| Crystal | Space group | Functional | Result | expt. |
|---|---|---|---|---|
| GaAs(1 1 0) surface | - | r2SCAN | ionization energy 5.15 eV | ionisation energy = 5.48 eV (single crystal, (110) face, 1x1 surface) |
| Ba₂SrO₃(1 0 3) surface | Immm | r2SCAN | ionization energy 3.21 eV | - |
| calcite-type GaBO₃ | - | r2SCAN | shear modulus 117 GPa; Young's modulus 297 GPa | - |
| BeCdSi2P4 | I-42m | r2SCAN | shear modulus 56 GPa; Young's modulus 140 GPa | - |
| AgMg2InTe4 | I-4 | r²SCAN+rVV10 | volume 33.4 Å³ per atom | - |
| Tl₃TaSe₄ | I4̄3m | r²SCAN+rVV10 | formation energy -0.68 eV per atom | - |
| RbCO₂F | P2₁/m | diffusion Monte Carlo on cohesion (with LDA's fixed nodes, against r²SCAN) | correction by diffusion Monte Carlo to the cohesive energy -0.03 eV per atom | - |
| CrNb₄S₈ | P6₃/mmc | r²SCAN+rVV10 | magnetic moment 0.00 μB per atom | - |